## H-passivated Ge(100)-2×1 surface made up of H–Ge–Ge–H dimers, band of the bend of GeH bonded to three Ge (8 modes per cell) at the reacting site before the step Ge-H* + Hf(NMe2)4 → Ge-Hf(NMe2)3* + HNMe2, 1.3 nm² cell
PBEsol results
remark: not checked against measurements; rough, from few k-points
infrared intensity (per cell, summed over both in-plane directions): 4400 km/mol

## AlN(10-10), with one NH2 on each top Al and one H on each top N, band of the symmetric N-C stretch of CH3 bonded to N (mixed with the rock of CH3 bonded to N; 3 modes per cell) at the reacting site after the step N-H* + Hf(NMe2)4 → N-Hf(NMe2)3* + HNMe2, 0.9 nm² cell
PBEsol results
remark: not checked against measurements; the product may have lower forms; rough, from few k-points
infrared intensity (per cell, summed over both in-plane directions): 440 km/mol

## Si(100)-(2×1), with one H on each dimer atom, band of the Si-H stretch of SiH bonded to three Si (one mode per cell) at the reacting site before the step Si-H* + HfCl4 → Si-HfCl3* + HCl, 1.2 nm² cell
PBEsol results
remark: not checked against measurements; rough, from few k-points
infrared intensity (per cell, summed over both in-plane directions): 19 km/mol

## bare (0001)-oriented Ru, band of the symmetric C-H stretch of CH2 bonded to C and S (one mode per cell) at the reacting site after the step EtSH → SEt* + H* (EtSH dissociates at a bond to H), 1.0 nm² cell
rev-vdW-DF2 results
remark: not checked against measurements; the product may have lower forms
infrared intensity (per cell, field normal to the surface): 0.1 km/mol

## low-cristobalite SiO2(101) (NH2 coverage: 4.9 nm⁻²), band of the rock of CH3 bonded to N (mixed with the rock of CH3 bonded to C; the lower in wavenumber of 2 such; 5 modes per cell) at the reacting site after the step N-H* + Hf(NEtMe)4 → N-Hf(NEtMe)3* + HNEtMe, 1.6 nm² cell
PBEsol results
remark: not checked against measurements; one of several forms of this termination; the product may have lower forms
infrared intensity (per cell, field normal to the surface): 3.3 km/mol

## hydroxylated MgO(111), with 13.1 bridging OH per nm², band of the bend of OH bonded to three Mg (the lower in wavenumber of 2 such; 2 modes per cell) at the reacting site after the step O-H* + HfCl4 → O-HfCl3* + HCl, 0.9 nm² cell
rev-vdW-DF2 results
remark: not checked against measurements; the product may have lower forms; less sure, as it couples to atoms that were held
infrared intensity (per cell, field normal to the surface): 15 km/mol

## hydroxylated (-111) surface of monoclinic HfO2 with 2.3 terminal OH/nm² and 2.3 bridging OH/nm², band of the bend of OH bonded to two Hf (the lower in wavenumber of 2 such; 3 modes per cell), 1.3 nm² cell
PBEsol results
remark: not checked against measurements
infrared intensity (per cell, field normal to the surface): 78 km/mol

## hydroxyl-covered wurtzite-type ZnO(0001) with 5.6 bridged OH groups per nm², band of the O-H stretch of OH bonded to three Zn (2 modes per cell) at the reacting site before the step O-H* + SiMe3(NMe2) → O-SiMe3* + HNMe2, 1.1 nm² cell
rev-vdW-DF2 results
remark: not checked against measurements; the slab has an unscreened polarization field
infrared intensity (per cell, field normal to the surface): 1.7 km/mol

## β-Si3N4(0001) with 6.0 NH2/nm² and 6.0 NH/nm², band of the C-H stretch of CH2 bonded to C and N (the lower in wavenumber of 2 such; 4 modes per cell) at the reacting site after the step N-H* + Hf(NEtMe)4 → N-Hf(NEtMe)3* + HNEtMe, 1.5 nm² cell
rev-vdW-DF2 results
remark: not checked against measurements; the product may have lower forms
infrared intensity (per cell, field normal to the surface): 28 km/mol

## ZnS(110) (B3 structure) with a partially dissociated H2S layer (1:1 with surface Zn, one-third present as SH + H), band of the torsion of SH bonded to Zn (mixed with the bend of SH bonded to three Zn; the higher in wavenumber of 2 such; one mode per cell), 1.2 nm² cell
rev-vdW-DF2 results
remark: not checked against measurements
infrared intensity (per cell, field normal to the surface): 0.1 km/mol

## (000-1) face of 4H-SiC with each surface carbon capped by a single hydrogen atom, band of the C-H stretch of CH bonded to three Si (12 modes per cell), 1.0 nm² cell
rev-vdW-DF2 results
remark: not checked against measurements
infrared intensity (per cell, field normal to the surface): 31 km/mol

## fluorinated α-Al2O3(0001), with 15.3 bridging F per nm², band of the antisymmetric Al-F stretch of F bonded to two Al (mixed with the skeletal bend at Al bonded to three F and three O; the higher in wavenumber of 2 such; one mode per cell), 1.4 nm² cell
PBEsol results
remark: not checked against measurements
infrared intensity (per cell, field normal to the surface): 57 km/mol

## H-passivated Si0.5Ge0.5(100)-2×1 surface with one H atom per dimer atom, band of the Ge-H stretch of GeH bonded to Ge and two Si (one mode per cell) at the reacting site before the step Si-H* + HfCl4 → Si-HfCl3* + HCl, 1.2 nm² cell
PBEsol results
remark: not checked against measurements; one random arrangement of the alloy; rough, from few k-points
infrared intensity (per cell, summed over both in-plane directions): 41 km/mol

## clean AlAs(110), band of the rock of CH3 bonded to C (mixed with the C-C stretch of CH3 bonded to C; the 3rd highest in wavenumber of 3 such; 3 modes per cell) at the reacting site after the step AsH2C(CH3)3(g) → AsHC(CH3)3* + H* (at two bonded surface atoms (bare Al and bare As)), 1.4 nm² cell
r2SCAN+rVV10 results
remark: not checked against measurements; the product may have lower forms
infrared intensity (per cell, field normal to the surface): 0.1 km/mol